Ta3WC4 (space group C2/c) by r2SCAN+rVV10 (remark: doubtful: it includes the strain energy of another functional's geometry) → energy of formation -0.5 eV per atom